{"compound": "FeGa3", "space_group": "P42/mnm", "method": "DFT-r2SCAN", "average linear coefficient of thermal expansion (CTE) at 1000 K [ppm/°C]": 9.6, "average linear coefficient of thermal expansion (CTE) at 1300 K [ppm/°C]": 9.6}
{"compound": "rhombohedral MnPtF6", "space_group": "R-3, #148", "method": "r2SCAN+U", "average linear coefficient of thermal expansion (CTE) at 100 K [ppm/°C]": 9.0, "average linear coefficient of thermal expansion (CTE) at 200 K [ppm/°C]": 15.8, "average linear coefficient of thermal expansion (CTE) at room temperature [ppm/°C]": 18.4, "average linear coefficient of thermal expansion (CTE) at 400 K [ppm/°C]": 19.6, "average linear coefficient of thermal expansion (CTE) at 500 K [ppm/°C]": 20.0}
{"compound": "antifluorite Mg2Ge", "method": "DFT-r2SCAN", "average linear coefficient of thermal expansion (CTE) at 1000 K [ppm/°C]": 16.0}
{"compound": "3R-WS2", "space_group": "R3m", "method": "r2SCAN+rVV10", "average linear coefficient of thermal expansion (CTE) at 1000 K [ppm/°C]": 7.8, "average linear coefficient of thermal expansion (CTE) at 1300 K [ppm/°C]": 7.8}
{"compound": "Bi2(SeO3)2(SeO4)", "space_group": "C2/c", "method": "DFT-r2SCAN", "average linear coefficient of thermal expansion (CTE) at 100 K [ppm/°C]": 9.0, "average linear coefficient of thermal expansion (CTE) at 200 K [ppm/°C]": 11.6, "average linear coefficient of thermal expansion (CTE) at room temperature [ppm/°C]": 12.6, "average linear coefficient of thermal expansion (CTE) at 400 K [ppm/°C]": 13.1, "average linear coefficient of thermal expansion (CTE) at 500 K [ppm/°C]": 13.3, "average linear coefficient of thermal expansion (CTE) at 700 K [ppm/°C]": 13.6}
{"compound": "Co2MnAl", "space_group": "Fm-3m", "method": "DFT-r2SCAN", "average linear coefficient of thermal expansion (CTE) at 1000 K [ppm/°C]": 13.2, "average linear coefficient of thermal expansion (CTE) at 1300 K [ppm/°C]": 13.8}
{"compound": "roquesite (CuInS2)", "method": "DFT-r2SCAN", "average linear coefficient of thermal expansion (CTE) at 1000 K [ppm/°C]": 10.2, "average linear coefficient of thermal expansion (CTE) at 1300 K [ppm/°C]": 10.2}
{"compound": "Heusler Ni2MnAl", "method": "DFT-r2SCAN", "average linear coefficient of thermal expansion (CTE) at 100 K [ppm/°C]": 5.0, "average linear coefficient of thermal expansion (CTE) at 200 K [ppm/°C]": 8.7, "average linear coefficient of thermal expansion (CTE) at room temperature [ppm/°C]": 9.9, "average linear coefficient of thermal expansion (CTE) at 400 K [ppm/°C]": 10.4, "average linear coefficient of thermal expansion (CTE) at 500 K [ppm/°C]": 10.6, "average linear coefficient of thermal expansion (CTE) at 700 K [ppm/°C]": 10.9}
{"compound": "cubic Ge(SeO3)2", "space_group": "Pa-3, #205", "method": "DFT-r2SCAN", "average linear coefficient of thermal expansion (CTE) at 100 K [ppm/°C]": 3.3, "average linear coefficient of thermal expansion (CTE) at 200 K [ppm/°C]": 6.4, "average linear coefficient of thermal expansion (CTE) at room temperature [ppm/°C]": 8.2, "average linear coefficient of thermal expansion (CTE) at 400 K [ppm/°C]": 9.3, "average linear coefficient of thermal expansion (CTE) at 500 K [ppm/°C]": 9.8, "average linear coefficient of thermal expansion (CTE) at 700 K [ppm/°C]": 10.4}
{"compound": "orthorhombic Nb5B6", "space_group": "Cmmm, #65", "method": "DFT-r2SCAN", "average linear coefficient of thermal expansion (CTE) at 100 K [ppm/°C]": 1.7, "average linear coefficient of thermal expansion (CTE) at 200 K [ppm/°C]": 3.9, "average linear coefficient of thermal expansion (CTE) at room temperature [ppm/°C]": 5.2, "average linear coefficient of thermal expansion (CTE) at 400 K [ppm/°C]": 6.0, "average linear coefficient of thermal expansion (CTE) at 500 K [ppm/°C]": 6.4, "average linear coefficient of thermal expansion (CTE) at 700 K [ppm/°C]": 6.8}
{"compound": "monoclinic AgZnGaS3", "space_group": "Cm, #8", "method": "DFT-r2SCAN", "average linear coefficient of thermal expansion (CTE) at 100 K [ppm/°C]": 2.9, "average linear coefficient of thermal expansion (CTE) at 200 K [ppm/°C]": 6.3, "average linear coefficient of thermal expansion (CTE) at room temperature [ppm/°C]": 7.5, "average linear coefficient of thermal expansion (CTE) at 400 K [ppm/°C]": 7.9, "average linear coefficient of thermal expansion (CTE) at 500 K [ppm/°C]": 8.2, "average linear coefficient of thermal expansion (CTE) at 700 K [ppm/°C]": 8.4}
{"compound": "wurtzite InSb", "method": "r2SCAN+rVV10", "average linear coefficient of thermal expansion (CTE) at 1000 K [ppm/°C]": 5.4, "average linear coefficient of thermal expansion (CTE) at 1300 K [ppm/°C]": 5.4}
{"compound": "Fe2Al9", "space_group": "P21/c", "method": "DFT-r2SCAN", "average linear coefficient of thermal expansion (CTE) at 100 K [ppm/°C]": 9.2, "average linear coefficient of thermal expansion (CTE) at 200 K [ppm/°C]": 14.1, "average linear coefficient of thermal expansion (CTE) at room temperature [ppm/°C]": 15.6, "average linear coefficient of thermal expansion (CTE) at 400 K [ppm/°C]": 16.2, "average linear coefficient of thermal expansion (CTE) at 500 K [ppm/°C]": 16.5, "average linear coefficient of thermal expansion (CTE) at 700 K [ppm/°C]": 16.7}
{"compound": "cubic LaY3O6", "space_group": "Ia-3, #206", "method": "DFT-r2SCAN", "average linear coefficient of thermal expansion (CTE) at 100 K [ppm/°C]": 2.2, "average linear coefficient of thermal expansion (CTE) at 200 K [ppm/°C]": 5.3, "average linear coefficient of thermal expansion (CTE) at room temperature [ppm/°C]": 6.7, "average linear coefficient of thermal expansion (CTE) at 400 K [ppm/°C]": 7.3, "average linear coefficient of thermal expansion (CTE) at 500 K [ppm/°C]": 7.6, "average linear coefficient of thermal expansion (CTE) at 700 K [ppm/°C]": 7.9}
{"compound": "chalcopyrite MgGeAs2", "method": "DFT-r2SCAN", "average linear coefficient of thermal expansion (CTE) at 100 K [ppm/°C]": 1.5, "average linear coefficient of thermal expansion (CTE) at 200 K [ppm/°C]": 4.6, "average linear coefficient of thermal expansion (CTE) at room temperature [ppm/°C]": 5.6, "average linear coefficient of thermal expansion (CTE) at 400 K [ppm/°C]": 5.9, "average linear coefficient of thermal expansion (CTE) at 500 K [ppm/°C]": 6.1, "average linear coefficient of thermal expansion (CTE) at 700 K [ppm/°C]": 6.3}
{"compound": "hexagonal Li2O2", "space_group": "P63/mmc, #194", "method": "DFT-r2SCAN", "average linear coefficient of thermal expansion (CTE) at 100 K [ppm/°C]": 9.0, "average linear coefficient of thermal expansion (CTE) at 200 K [ppm/°C]": 21.0, "average linear coefficient of thermal expansion (CTE) at room temperature [ppm/°C]": 26.0, "average linear coefficient of thermal expansion (CTE) at 400 K [ppm/°C]": 29.0, "average linear coefficient of thermal expansion (CTE) at 500 K [ppm/°C]": 30.0}
{"compound": "cubic PuB6", "space_group": "Pm-3m, #221", "method": "DFT-r2SCAN", "average linear coefficient of thermal expansion (CTE) at 100 K [ppm/°C]": 2.8, "average linear coefficient of thermal expansion (CTE) at 200 K [ppm/°C]": 3.9, "average linear coefficient of thermal expansion (CTE) at room temperature [ppm/°C]": 5.1, "average linear coefficient of thermal expansion (CTE) at 400 K [ppm/°C]": 6.0, "average linear coefficient of thermal expansion (CTE) at 500 K [ppm/°C]": 6.7, "average linear coefficient of thermal expansion (CTE) at 700 K [ppm/°C]": 7.5}
{"compound": "L12 Cu3Al", "method": "DFT-r2SCAN", "average linear coefficient of thermal expansion (CTE) at 1000 K [ppm/°C]": 15.7}
{"compound": "tetragonal CuCd2GaTe4", "space_group": "I-42m, #121", "method": "r2SCAN+rVV10", "average linear coefficient of thermal expansion (CTE) at 100 K [ppm/°C]": 4.7, "average linear coefficient of thermal expansion (CTE) at 200 K [ppm/°C]": 7.1, "average linear coefficient of thermal expansion (CTE) at room temperature [ppm/°C]": 7.6, "average linear coefficient of thermal expansion (CTE) at 400 K [ppm/°C]": 7.8, "average linear coefficient of thermal expansion (CTE) at 500 K [ppm/°C]": 7.9, "average linear coefficient of thermal expansion (CTE) at 700 K [ppm/°C]": 8.0}
{"compound": "tetragonal SrRu2P2", "space_group": "I4/mmm, #139", "method": "DFT-r2SCAN", "average linear coefficient of thermal expansion (CTE) at 100 K [ppm/°C]": 6.4, "average linear coefficient of thermal expansion (CTE) at 200 K [ppm/°C]": 8.7, "average linear coefficient of thermal expansion (CTE) at room temperature [ppm/°C]": 9.5, "average linear coefficient of thermal expansion (CTE) at 400 K [ppm/°C]": 9.8, "average linear coefficient of thermal expansion (CTE) at 500 K [ppm/°C]": 10.0, "average linear coefficient of thermal expansion (CTE) at 700 K [ppm/°C]": 10.2}
{"compound": "hexagonal La2O2S", "space_group": "P-3m1", "method": "DFT-r2SCAN", "average linear coefficient of thermal expansion (CTE) at 1000 K [ppm/°C]": 10.3, "average linear coefficient of thermal expansion (CTE) at 1300 K [ppm/°C]": 10.4}
{"compound": "Nb3B2", "space_group": "P4/mbm", "method": "DFT-r2SCAN", "average linear coefficient of thermal expansion (CTE) at 100 K [ppm/°C]": 1.9, "average linear coefficient of thermal expansion (CTE) at 200 K [ppm/°C]": 4.1, "average linear coefficient of thermal expansion (CTE) at room temperature [ppm/°C]": 5.3, "average linear coefficient of thermal expansion (CTE) at 400 K [ppm/°C]": 5.8, "average linear coefficient of thermal expansion (CTE) at 500 K [ppm/°C]": 6.2, "average linear coefficient of thermal expansion (CTE) at 700 K [ppm/°C]": 6.5, "lab value": "linear thermal expansion coefficient 13.8 10⁻⁶/K (300 to 1300 K)"}
{"compound": "cubic NiCu3", "space_group": "Pm-3m, #221", "method": "DFT-r2SCAN", "average linear coefficient of thermal expansion (CTE) at 100 K [ppm/°C]": 8.2, "average linear coefficient of thermal expansion (CTE) at 200 K [ppm/°C]": 12.3, "average linear coefficient of thermal expansion (CTE) at room temperature [ppm/°C]": 13.5, "average linear coefficient of thermal expansion (CTE) at 400 K [ppm/°C]": 13.9, "average linear coefficient of thermal expansion (CTE) at 500 K [ppm/°C]": 14.2, "average linear coefficient of thermal expansion (CTE) at 700 K [ppm/°C]": 14.4}
{"compound": "tetragonal ordered ZnSe0.5S0.5", "space_group": "P-4m2, #115", "method": "DFT-r2SCAN", "average linear coefficient of thermal expansion (CTE) at 1000 K [ppm/°C]": 8.5, "average linear coefficient of thermal expansion (CTE) at 1300 K [ppm/°C]": 8.6}